Calculated properties

Formula  System  Theory  Remark  Result
surface decomposition of SiH3I* to SiH2I* + H* on the Si termination of TaSi2(10-12)  -  optB88-vdW//rev-vdW-DF2  not checked against measurements  Δ_rE for separately adsorbed species -0.96 eV
amorphous SiO2 with 4.1 OH/nm²  reaction [C5H12O2Si]H* + RuO4 → [C5H12O2Si]ORuO2(OH)* at a full inhibitor layer of trimethoxy(propyl)silane (bound by Si(nPr)(OMe)3 + H* → SiC5H13O2* + CH4O; 2.8 per nm²), supercell area of 1.45 nm²  rev-vdW-DF2//r2SCAN+rVV10  not checked against measurements; one patch of a glass that a learned potential made; the slab has a lower form  ΔE_rxn (separated reactants → adsorbed products) -0.84 eV
amorphous Si3N4 film surface with NH2 and NH site densities of 4.3 and 4.3 nm⁻², respectively  reaction APTES → C9H22NO3Si* + H* (by N-H scission, opening one of the surface's Si-N bonds; APTES = (3-aminopropyl)triethoxysilane), supercell area of 1.16 nm²  HSE06-D3(BJ)//r2SCAN+rVV10  not checked against measurements; its edge-sharing tetrahedra may be unusually reactive; one patch of a glass that a learned potential made; the slab has a lower form  E(adsorbed products) − E(separated reactants), with the surface annealed -1.30 eV
amorphous HfO2 with 6.7 OH per nm²  reaction O-H* + MoO2Br2 → O-MoOBr2(OH)*, 1.19 nm² cell  rev-vdW-DF2//r2SCAN+rVV10  not checked against measurements; one patch of a glass that a learned potential made  ΔE_rxn (separated reactants → adsorbed products) -1.26 eV
reaction Ru(PhEt)(chd)* + O* → Ru(cyclo[C(CH2CH2)CHCHCHCHCH])(chd)* + OH* on Ru(10-15)  PhEt: ethylbenzene, chd: 1,3-cyclohexadiene  optB88-vdW//rev-vdW-DF2  this method puts whole depositions too far uphill; a bond is so stretched that an adsorbate may be little more than its pieces  Δ_rE for separately adsorbed species 0.50 eV
the reaction AlH(CH3)* → AlH* + CH3* on Al-terminated RuAl(100)  -  RPBE//rev-vdW-DF2  this method puts whole depositions too far uphill  Δ_rE for separately adsorbed species 0.11 eV
amorphous SiCN:H with a hydrogen content of 21 at.% (simulation cell Si46N32C26H28)  reaction Si-H + H2O → Si-OH + H2 of one molecule with one Si-H bond, one representative site: d(Si–H) = 1.49 Å, attacked Si neighbors 1 H + 1 N + 2 C, leaving H neighbors 1 Si  PBE0-D3(BJ) on r2SCAN+rVV10 geometries  the same calculation in r2SCAN+rVV10 missed its lab check on reaction energies; the glass is a bond-switching model; other bonds change too; this glass's gap and easiest reactions may be those of defects  reaction energy E_rxn (w.r.t. the isolated molecule and bare glass, by-product outgassed, negative if downhill) -0.81 eV
reaction Hf(N(CH3)2)2N* → Hf(N(CH3)2)N* + N(CH3)2* on Hf/N-terminated HfN(100)  -  rev-vdW-DF2  this method puts whole depositions too far uphill; the program warned about an electronic state  Δ_rE for separately adsorbed species 1.08 eV